First-principles data

| Formula | Space group | Functional | Remark | Magnetic moment [μB/atom] |
|---|---|---|---|---|
| RbErS2 | R-3m | r2SCAN+rVV10 | 4f moments left out | 0.00 |
| Ge2Te3 | P-31m | r2SCAN+rVV10 | - | 0.00 |